DFT results

At the DFT (LDA) level, As substituting for S in α-YSF (P4/nmm) (1 in 8) (remark: doubtful: it includes the strain energy of another functional's geometry) shows an energy of substitution of 3.7 eV.